Simulation summary

Ru30Al45N25 (amorphous), static configuration from a melt quench
functional: LDA + Kubo-Greenwood on PBEsol geometries
remark: the same calculation in r2SCAN missed its lab check on glasses; the true value may be far higher, owing to localization; its elements have begun to separate, so it may depend on the cell's size; not fully relaxed; a learned potential made the glass
residual electrical resistivity ρ_res: 418 μΩ cm

clean Ta(110), ordered monolayer of the phosphonic acid C18H39O3P (R-PO(OH)2 → RPO3H* + ½ H2, R = octadecyl)
functional: r2SCAN+rVV10 on rev-vdW-DF2 geometries
remark: not checked against measurements; a small difference, which magnifies errors
ΔE per added molecule (4.35 → 5.21 molecules/nm², ΔE < 0 favorable): -5.1 eV

low quartz (SiO2), complex formed by a C substitutional on Si and a Mg substitutional on Si (C_Si–Mg_Si), minimum-energy configuration at every charge state
functional: hybrid DFT (HSE06)
remark: the supercell may bias an open shell's anisotropy; depends on the cell's size; not checked against measurements
ε(0/-1) − E_VBM at ΔV/V = -1.5% (hydrostatic): 2.408 eV
ε(0/-1) − E_VBM at ΔV/V = +1.5% (hydrostatic): 2.300 eV
ε(0/-1) − E_VBM at -2% biaxial (001) strain: 2.334 eV
ε(0/-1) − E_VBM at +2% biaxial (001) strain: 2.416 eV
(0/-1) charge transition level above the VBM at -1% strain under uniaxial stress along [100], most favorable defect orientation: 2.338 eV
(0/-1) charge transition level above the VBM at +1% strain under uniaxial stress along [100], most favorable defect orientation: 2.348 eV

surface reaction IrF6(ads) + Si(ads) → IrF5(ads) + SiF(ads) on Ir(211) bearing 3.7 preadsorbed Si per nm², cell cross-section 1.09 nm^2
functional: harmonic transition-state theory on RPBE//rev-vdW-DF2
remark: it may split as it lands; only an estimate, as no saddle converged; may be too fast, as any rise to the separated fragments isn't counted
200 °C forward rate constant per site at unit coverages, log10(k/s⁻¹): 7.3
300 °C forward rate constant per site at unit coverages, log10(k/s⁻¹): 8.2
400 °C forward rate constant per site at unit coverages, log10(k/s⁻¹): 8.8

molybdenum silicide Mo3Si (Pm-3n, #223), Br at a vacancy trap on the Mo sublattice, Br coordination: 6 Mo + 3 Si
functional: DFT (r2SCAN)
remark: rough, from a coarse k-mesh
Ω_rel: 6.0 Å³

Si2N2O (Cmc21, #36), complex formed by a C substitutional on N and a C substitutional on N (C_N–C_N), minimum-energy configuration at every charge state
functional: hybrid DFT (HSE06)
remark: not checked against measurements
Ω_rel at q = 0: 9.8 Å³

aqueous [Hf(C2H4NO2)2(OH)3]⁻, pentagonal bipyramidal, singlet, ligand bound by 2 amine N and 2 carboxyl O; ligand, in any protonation state: glycinate
functional: B3LYP-D4/C-PCM with 12 explicit outer waters
average Hf–O bond distance for coordinated carboxy groups: 2.231 Å
mean coordination bond length ⟨Hf–N(amine)⟩: 2.384 Å
Hf–O(H) bond length (avg.): 2.082 Å
n_HB donated to outer-shell waters: 3
number of hydrogen bonds donated to the solute by outer-shell water molecules: 9

dissociation of adsorbed O3 into O2* and O* on Ru(10-15) carrying 0.6 p-cymene per nm², 1.69 nm² cell, cymene: p-cymene
functional: harmonic transition-state theory on r2SCAN+rVV10//rev-vdW-DF2
remark: the same calculation in rev-vdW-DF2 missed its lab check on clean surfaces' barriers; an adsorbed state may be short-lived; it may split as it lands; the search may have missed a lower arrangement of the layer; no saddle, as the path falls straight to the products; may be too fast, as any rise to the separated fragments isn't counted; a reactant or product has no intact minimum
log10 of the backward rate constant in site⁻¹ s⁻¹ at 300 °C and unit coverages: -20.5

an extra Cl atom in amorphous Ti35Al15N50, mean over cells, without zero-point energy
functional: RPBE on rescaled r2SCAN geometries
remark: not checked against measurements; the glass itself settled at a site, which makes this unsure; a cell of the glass isn't fully settled; a most stable site has a host atom moved to another place, and a lower one may have been missed; a site's energy may be too low, if the glass itself settled; a learned potential made the glass
solution energy per atom at the most stable site relative to Cl2 gas: -1.19 eV

reaction Cu(hfac)(cod)(g) + 1/2 [AlI3]2(g) + 10 H2(g) → CuAl(s) + cod(g) + CH3CCH(g) + C2H4(g) + 2 H2O(g) + 6 HF(g) + 3 HI(g), cod: 1,5-cyclooctadiene, hfac: hexafluoroacetylacetonate
functional: ωB97M-V with measured sublimation enthalpies and rev-vdW-DF2's formation energy of the solid
remark: this method missed its lab check
reaction enthalpy at 298 K: 0.35 eV

amorphous In-Ga oxide (In:Ga = 2:1), Ga atom (bonded to 5 O at 1.84 to 2.05 Å), defect-free, quenched sample 4
functional: LAK on r2SCAN geometries
remark: such values missed their lab check; a learned potential made the glass
⁷¹Ga quadrupolar coupling constant C_Q: 15.1 MHz

the gas-phase reaction MoOF4 + Si(OSiH3)3 → MoF4 + Si(O)(OSiH3)3, second reactant: a molecular model of an E′ centre, which is a threefold Si with an unpaired electron; surface modeled: silica
functional: r2SCAN-D4//ωB97X-D3(BJ)
remark: not checked against measurements; the pair has a much lower bound form, so the molecule may stay on the site instead
298 K reaction enthalpy: 130.5 kJ mol⁻¹